DFT results

gaseous Mo(NtBu)(NMe2), name: (tert-butylimido)(dimethylamido)molybdenum | r2SCAN-D4//ωB97X-D3(BJ) (remark: the doublet is spin-contaminated, so the true gap may differ much) | E_el(doublet) − E_el(quartet) 0.50 eV
a-HfO2 with 6.7 F/nm², reaction Hf* + 4 F* + 2 Ga(NMe2)3(g) → Hf vacancy + HfF2(NMe2)2(g) + 2 GaF(NMe2)2(g) at a top Hf atom (originally bonded to 5 F and 1 O), periodic surface cell, 1.19 nm² in area | r2SCAN+rVV10 (remark: this method missed its lab check on which materials etch; one patch of a glass that a learned potential made; the surface is metastable, as it has a lower form) | overall reaction energy per removed atom 5.10 eV
CH3CCH adsorbed on N/Ti-terminated TiN(100) | detailed balance with unit sticking on optB88-vdW//rev-vdW-DF2 (remark: the same calculation in rev-vdW-DF2 missed its lab check on binding energies) | log10(k_d/s⁻¹) for desorption at 200 °C 11.4 | log10(k_d/s⁻¹) for desorption at 300 °C 12.4 | log10(k_d/s⁻¹) for desorption at 400 °C 13.0
gas-phase dissociative electron attachment e⁻ + Hhfac → hfac⁻ + H, parent molecule: hexafluoroacetylacetone (enol), hfac: the neutral radical of the hexafluoroacetylacetonato ligand | PBE0-D3(BJ)//ωB97X-D3(BJ) (remark: not checked against measurements) | thermodynamic threshold (T = 0 K) 0.16 eV